First-principles data

2H-tungsten disulphide, tungsten-site gadolinium by r2SCAN+rVV10 (remark: the spin is unsure) -> unpaired electron count excluding 4f shells at charge -2 1, unpaired electron count excluding 4f shells at charge -3 0.0
ferroelectric lithium tantalate (R3c), lithium-site gadolinium by r2SCAN -> unpaired electron count excluding 4f shells at charge +2 0.0, unpaired electron count excluding 4f shells at charge +1 1
sinoite (disilicon dinitride oxide), silicon-site gadolinium by r2SCAN -> unpaired electron count excluding 4f shells at charge +3 0.0, unpaired electron count excluding 4f shells at charge 0 1, unpaired electron count excluding 4f shells at charge -1 0.0
3C-silicon carbide (F-43m), carbon-site gadolinium by r2SCAN (remark: a lower state may be missing; the spin is unsure) -> unpaired electron count excluding 4f shells at charge 0 1
zinc-blende GeSi (F-43m), Gd on Si's site by r2SCAN -> unpaired electron count excluding 4f shells at charge +1 0.0, unpaired electron count excluding 4f shells at charge 0 1, unpaired electron count excluding 4f shells at charge -1 0.0
Dy2O3 (Ia-3), Ti on Dy's site, on the 8a site with 6 O neighbours at a mean 2.28 Å by r2SCAN (remark: the spin is unsure) -> unpaired electron count excluding 4f shells at charge +1 0.0, unpaired electron count excluding 4f shells at charge 0 1, unpaired electron count excluding 4f shells at charge -1 2
rhombohedral YOF (R-3m), Gd on Y's site by r2SCAN -> unpaired electron count excluding 4f shells at charge 0 0.0, unpaired electron count excluding 4f shells at charge -1 1, unpaired electron count excluding 4f shells at charge -2 0.0
α-aluminum oxide, aluminum-site gadolinium by r2SCAN -> unpaired electron count excluding 4f shells at charge +1 1, unpaired electron count excluding 4f shells at charge 0 0.0